DFT results

Cu (Fm-3m), cleavage through a sheet of Se on Cu sites in the (100) plane, 3.92 Se per nm² or 1 per 4 primitive cells of the plane, neutral cell, cut between atomic planes 1.79 Å apart | r²SCAN | rigid separation energy (at a rigid opening of 0.25 Å) 0.194 J/m² | rigid separation energy (at a rigid opening of 0.45 Å) 0.493 J/m² | rigid separation energy (at a rigid opening of 0.55 Å) 0.657 J/m² | rigid separation energy (at a rigid opening of 0.65 Å) 0.821 J/m² | rigid separation energy (at a rigid opening of 0.9 Å) 1.205 J/m² | rigid separation energy (at a rigid opening of 1.4 Å) 1.782 J/m²
CoSi2 (Fm-3m), cleavage through a sheet of As on Si sites in the (111) plane, fluorite-type structure, 2.05 As per nm² or 1 per 4 primitive cells of the plane, neutral cell, cut between atomic planes 1.53 Å apart, with Si outermost on both sides | r²SCAN | rigid separation energy (at a rigid opening of 0.25 Å) 0.386 J/m² | rigid separation energy (at a rigid opening of 0.4 Å) 0.783 J/m² | rigid separation energy (at a rigid opening of 0.45 Å) 0.919 J/m² | rigid separation energy (at a rigid opening of 0.65 Å) 1.441 J/m² | rigid separation energy (at a rigid opening of 0.9 Å) 1.990 J/m² | rigid separation energy (at a rigid opening of 1.4 Å) 2.623 J/m²
Ir (Fm-3m), cleavage through a sheet of interstitial O in the (111) plane, 3.91 O per nm² or 1 per 4 primitive cells of the plane, neutral cell, cut between atomic planes 2.22 Å apart | r²SCAN | rigid separation energy (at a rigid opening of 2.2 Å) 3.159 J/m² | rigid separation energy (rigidly separated, far apart) 3.338 J/m²
Rh (No. 225), cleavage through a sheet of W on Rh sites in the (111) plane, W areal density 4.0 nm⁻², i.e. 1 per 4 in-plane primitive cells, uncharged cell, interlayer spacing 2.19 Å at the cut | r²SCAN (remark: r2SCAN probably overstates the clean faces' magnetism) | rigid separation energy (at a rigid opening of 0.25 Å) 0.478 J/m² | rigid separation energy (at a rigid opening of 0.45 Å) 1.189 J/m² | rigid separation energy (at a rigid opening of 0.65 Å) 1.929 J/m² | rigid separation energy (at a rigid opening of 0.9 Å) 2.753 J/m² | rigid separation energy (at a rigid opening of 1.4 Å) 3.908 J/m² | rigid separation energy (at a rigid opening of 2.2 Å) 4.728 J/m²
AlAs (F-43m), cleavage on the (111) plane, cut between atomic planes 2.46 Å apart, with Al outermost on one side and As on the other | r²SCAN (remark: may depend on the slab's thickness) | rigid separation energy (rigidly separated, far apart) 3.142 J/m²